{"formula": "RhLi2KF6", "sg": "C2/c, monoclinic", "xc": "r2SCAN", "potassium electric field gradient (V_zz) [×10²¹ V/m²]": -2.80, "quadrupole asymmetry parameter for potassium": 0.73, "magnitude of the K quadrupole coupling constant [MHz]": 4.08, "highest zero-field quadrupole resonance frequency of the K nuclei [MHz]": 2.21, "lithium electric field gradient (V_zz) [×10²¹ V/m²]": 0.047, "quadrupole asymmetry parameter for lithium": 0.80}